Calculated properties

r²SCAN with HSE06 band edges predicts that an interstitial Au atom in cubic scandium oxide [Ia-3] (remark: a lower state may be missing; spin-orbit coupling matters here, and is left out; less sure for a partly filled d or f shell; an unsure finite-size correction; the host's gap may be too narrow) has a (4+/3+) defect level above the top of the valence band of 0.64 eV, a (4+/3+) defect level below the bottom of the conduction band of 5.05 eV, a (3+/2+) defect level above the top of the valence band of 0.90 eV and a (3+/2+) defect level below the bottom of the conduction band of 4.79 eV.
DD-r²SCAN predicts that Ir on Ga's site in zinc-blende GaP [F-43m] (net spin 3 μB at charge -1 and 2 μB at charge -2) (remark: the spin is unsure) has a (-/2-) defect level above the top of the valence band of 1.87 eV and a (-/2-) defect level below the bottom of the conduction band of 0.48 eV.
G0W0@r²SCAN + r²SCAN relaxation energies gives a substitutional Pd atom in silicon-I (remark: less sure for a partly filled d or f shell; a charge may not be stable; not converged with the cell's size; not checked against measurements) a (2+/+) defect level above the top of the valence band of -0.03 eV. Measurements on Si (Fd-3m) find a defect level above the valence band of 0.12 eV (single crystal, for Pd, double donor, substitutional, DLTS).
DD-RSH-CAM gives a substitutional O impurity at the As site in ordered In₀.₂₅Al₀.₇₅As [P-43m] (alloy with an ordered atomic arrangement) (remark: this method missed its lab check) a (+/-) defect level above the top of the valence band of 1.08 eV and a (+/-) defect level below the bottom of the conduction band of 1.17 eV.
DFT (r2SCAN) predicts that a Ta–Sc defect pair (Ta_{Hf}–Sc_{Hf}) in ferroelectric orthorhombic hafnium oxide (lowest-energy configuration for each charge state) (remark: one charge would lose its carrier to a band; not checked against measurements) has a (+/0) defect level above the top of the valence band of -0.05 eV, a pressure coefficient of ε(+1/0) − EV of -1 meV/GPa and a pressure dependence of the (+1/0) level depth below EC, d(EC − ET)/dP of 12 meV/GPa.
r²SCAN with HSE06 band edges gives Pt on Al's site in InAl7N8 [Cm] (an ordered alloy, on the 2a site with 4 N neighbours at a mean 1.91 Å) (remark: spin-orbit coupling matters here, and is left out; less sure for a partly filled d or f shell; the host's gap may be too narrow) a (-/2-) defect level above the top of the valence band of 3.30 eV and a (-/2-) defect level below the bottom of the conduction band of 1.23 eV.
r²SCAN+rVV10 with HSE06 band edges gives a substitutional Co impurity at the Hf site in CdI2-type hafnium disulfide (remark: less sure for a partly filled d or f shell; this method missed its lab check) a (0/-) defect level above the top of the valence band of 0.34 eV and a (0/-) defect level below the bottom of the conduction band of 1.52 eV.
r²SCAN+rVV10 on r²SCAN geometries gives a single interstitial Ga atom in a-Y₂O₃ (cell average, taking the minimum-energy configuration from each cell) (remark: not checked against measurements; a learned potential made the glass; a charge between them is left out, as it didn't stay on the guest) a (3+/+) defect level above the top of the valence band of 2.69 eV.
dielectric-dependent range-separated hybrid r²SCAN gives Al on Se's site in free-standing monolayer InSe (remark: the defect holds the carrier little better than the perfect sheet does; the same atoms are lower as another defect; such values missed their lab check) a (2+/+) defect level above the top of the valence band of 0.24 eV, a (2+/+) defect level below the bottom of the conduction band of 2.94 eV and a position of the +2/+1 defect transition level relative to E_vac of -6.71 eV.
hybrid DFT (HSE06) predicts that C on Mg's site in MgZn7Se8 [F-43m] (an ordered alloy) (remark: the host's gap may be too narrow) has a (2+/+) defect level above the top of the valence band of 0.98 eV, a (2+/+) defect level below the bottom of the conduction band of 1.51 eV, a (+/0) defect level above the top of the valence band of 1.67 eV and a (+/0) defect level below the bottom of the conduction band of 0.83 eV.
DD-RSH-CAM + a hydrogenic model with r²SCAN's band mass gives a substitutional Ca impurity at the As site in monoclinic arsenic telluride (4i lattice site, nearest-neighbour shell of 3 Te atoms, mean separation 2.67 Å) (remark: spin-orbit coupling matters here, and is left out; this method missed its lab check) a (0/-) defect level above the top of the valence band of 0.00 eV and a (0/-) defect level below the bottom of the conduction band of 0.60 eV.
DD-r²SCAN predicts that a substitutional Rh impurity at the Ti site in rutile titanium dioxide [P4₂/mnm] (total spin moment of 1 μB in the 0 charge state and 0 μB in the -1 charge state) (remark: depends on the cell's size) has a (0/-) defect level above the top of the valence band of 1.29 eV and a (0/-) defect level below the bottom of the conduction band of 2.18 eV.
DD-PBE0 on r²SCAN geometries predicts that Mn interstitial in hydrogenated amorphous silicon carbonitride (a-SiCN:H, 39 at.% H) (cell average, taking the minimum-energy configuration from each cell) (remark: not checked against measurements; the glass is a bond-switching model) has a (2+/0) defect level above the top of the valence band of 2.28 eV.
DFT (r2SCAN) gives a substitutional Au impurity at the Zn site in wurtzite zinc oxide (lowest-energy configuration for each charge state) (remark: not checked against measurements) a (0/-) defect level above the top of the valence band of 0.70 eV, a pressure coefficient of ε(0/-1) − EV of 7 meV/GPa and a pressure dependence of the (0/-1) level depth below EC, d(EC − ET)/dP of 3 meV/GPa. Experiment gives ZnO (P63mc) a defect level above the valence band of 450 meV (for Au, acceptor, approximate).
r²SCAN with HSE06 band edges gives a substitutional B impurity at the Zn site in ordered ZnSe₀.₂₅S₀.₇₅ [P-43m] (alloy with an ordered atomic arrangement) (remark: the host's gap may be too narrow; this method missed its lab check) a (+/-) defect level above the top of the valence band of 2.88 eV and a (+/-) defect level below the bottom of the conduction band of 0.15 eV.
DFT (r2SCAN) gives a vacancy–Ge defect pair (V_{O}–Ge_{Al}) in α-alumina (total spin moment of 0 μB in the +3 charge state and 1 μB in the +2 charge state, with a metastable structure in the +3 charge state) (remark: one charge is never the lowest (negative U); the pair isn't bound at some charges; this method missed its lab check) a (3+/2+) defect level above the top of the valence band of 1.38 eV and a (3+/2+) defect level below the bottom of the conduction band of 5.77 eV.